Computed values

formula & functional & remark & highest-frequency Γ mode without LO–TO splitting [1/cm] \\
\hline
chalcopyrite LiAlTe$_2$ & HSE & without LO-TO splitting & 340 \\